According to r2SCAN+SOC, ZrV₂CuN [P4/mmm] has an atomic volume of 13.4 Å^3/atom.